La2MnIr3 (space group R-3m), neutral La-on-Mn antisite, 24-atom cell, from the pure elements by DFT (r2SCAN) -> formation energy E<sub>f</sub> 1.2 eV
BiScSe (space group P4/nmm) by HSE12s -> calculated band gap E<sub>g</sub> 0.0 eV
ordered Zr<sub>0.25</sub>Ti<sub>0.75</sub>N (space group Pmmm), bismuth on the titanium site (Bi<sub>Ti</sub>) (site 1 of 2), site fraction 1/12 by DFT (r2SCAN) -> energy of substitution 8.2 eV
HgCd<sub>4</sub>Se<sub>2</sub>Te<sub>3</sub>(010) surface (space group R3m), film thickness 6.7 Å by HSEsol -> E<sub>vac</sub> − E<sub>VBM</sub> 5.8 eV